DFT results

MnB₄O₇ (manganese tetraborate) in Cmcm, no. 63, evaluated at temperature T = 600 K
functional: r²SCAN+U
lattice thermal conductivity: 10 W/(m K)
isotopically pure lattice thermal conductivity: 11 W/(m K)
lattice thermal conductivity in 100 nm grains: 7.5 W/(m K)
lattice thermal diffusivity: 2.5 mm²/s
isochoric heat capacity: 4.24 MJ/(m³ K)
heat capacity weighted anharmonic linewidth percent of frequency: 2.0

ordered Hg₀.₅Cd₀.₅Te in P4̄m2, no. 115
functional: r²SCAN and r²SCAN+rVV10
highest polar longitudinal frequency: 156 cm-1

Y₂Ti₂O₇ (yttrium dititanate) in Cmc2₁, no. 36, electron transport
functional: r²SCAN + SOC
Seebeck coefficient at 300 K (doping 1e+18 per cm³): -727 μV/K
Seebeck coefficient at 300 K (doping 1e+19 per cm³): -528 μV/K
Seebeck coefficient at 300 K (doping 1e+20 per cm³): -330 μV/K
Seebeck coefficient at 300 K (doping 1e+21 per cm³): -130 μV/K

ordered Hg₀.₂₅Cd₀.₇₅S in Pmn2₁, no. 31, evaluated at temperature T = 300 K
functional: r²SCAN+rVV10
frequency below which heat is carried in 100 nm grains (50%): 52 cm-1
frequency below which heat is carried in 100 nm grains (90%): 114 cm-1

SrZrTeO₆ in P3̄1c, no. 163
functional: DFT (r2SCAN)
electronic permittivity: 3.41
ionic permittivity: 7.81
refractive index: 1.85
birefringence: 0.231
reflectance below the gap: 0.089
electronic polarisability: 14.2 Å³ per formula unit

IrTaO₄ in I4₁md, no. 109, electron transport
functional: HSE06 + SOC
highest power factor over relaxation time (300 K): 12 ×10¹⁰ W/(m K² s)
highest power factor over relaxation time (600 K): 32 ×10¹⁰ W/(m K² s)
highest power factor over relaxation time (900 K): 46 ×10¹⁰ W/(m K² s)

6-manganese tetraphosphide, positive charge carriers (holes)
functional: r²SCAN + SOC
remark: The undoped crystal's own electrons and holes change the coefficient by 10 μV/K or more up to 10¹⁸ per cm³ at 600 K and up to 10¹⁹ at 900 K, and the second set's often at heavier doping and lower temperature too. Those values hang on the gap, and on giving electrons and holes the same relaxation time. r2SCAN usually makes a gap too narrow. HSE06 gives these bands a gap of 1.61 eV
Seebeck coefficient at 300 K (doping 1e+18 per cm³): 539 μV/K
Seebeck coefficient at 300 K (doping 1e+19 per cm³): 343 μV/K
Seebeck coefficient at 300 K (doping 1e+20 per cm³): 167 μV/K
Seebeck coefficient at 300 K (doping 1e+21 per cm³): 91 μV/K

CsGdHgSe₃ in Cmcm, no. 63
functional: r²SCAN+rVV10 and PBEsol
electronic permittivity: 6.51
ionic permittivity: 6.82
refractive index: 2.55
birefringence: 0.530
reflectance below the gap: 0.191
electronic polarisability: 29.0 Å³ per formula unit

Nd2SiO4Se in Pbcm
functional: hybrid DFT (HSE06)
electronic permittivity: 4.66
refractive index: 2.16
birefringence: 0.002
reflectance below the gap: 0.135
electronic polarisability: 16.2 Å³ per formula unit

KLaS₂ (potassium lanthanum sulfide) in R3̄m, no. 166, positive charge carriers (holes)
functional: r²SCAN + SOC
Seebeck coefficient at 900 K (doping 1e+18 per cm³): 868 μV/K
Seebeck coefficient at 900 K (doping 1e+19 per cm³): 669 μV/K
Seebeck coefficient at 900 K (doping 1e+20 per cm³): 472 μV/K
Seebeck coefficient at 900 K (doping 1e+21 per cm³): 280 μV/K

LiAlB₁₄ in Imma, no. 74
functional: HSE06 + SOC
undoped Seebeck coefficient (a, 900 K): -716 μV/K
undoped Seebeck coefficient (b, 900 K): -358 μV/K
undoped Seebeck coefficient (c, 900 K): -162 μV/K

YNi2Si2 in I4/mmm
functional: DFT (r2SCAN)
superconducting temperature at other mu star (0.10): 0.67 K
superconducting temperature at other mu star (0.16): 0.00 K